First-principles data

compound  symmetry  functional  calculated energy gap for one spin direction [eV]
NaTl3Mn2Cl9  P-3m1, no. 164  DFT-HSE06  5.10
HgScTc2O8  P-3m1  DFT-HSE06  1.70
Cr2TiSe4  Cm, no. 8  DFT-HSE06  1.96
Ag3TcBr2F6  C2/m, no. 12  DFT-HSE06  2.97